Simulation summary

## bare Si(001)-2×1, band of the As-H stretch of AsH2 bonded to Si (the higher in wavenumber of 2 such; one mode per cell) at the reacting site after the step AsH3(g) → AsH2* + H* (at the two atoms of one dimer (bare Si and bare C)), 2.4 nm² surface cell
r2SCAN+rVV10 results
remark: not checked against measurements; the product may have lower forms
absolute IR intensity A per cell (E-field perpendicular to the surface): 0.6 km/mol